Computed values

Q: What does optB88-vdW//r2SCAN+rVV10 give for the reaction Ru(tmm)(CO)3 → Ru(tmm)(CO)2* + CO* (Ru(tmm)(CO)3 = tricarbonyl(trimethylenemethane)ruthenium) at a full inhibitor layer of butanethiol (bound by BuSH → C4H9S* + H*; 4.4 per nm²) on clean NiSi(010) (Pnma setting, b the shortest axis) (lateral cell area: 1.13 nm²) (remark: not checked against measurements; the slab has a lower form)?
A: The apparent barrier (transition state vs. separated reactants) is 1.34 eV, the activation barrier relative to the adsorbed state is 2.10 eV, the increase in TS energy caused by the inhibitor, relative to the uninhibited surface, each at its best site is 2.48 eV and the adsorbed-product state energy with respect to the isolated reactants is 1.03 eV.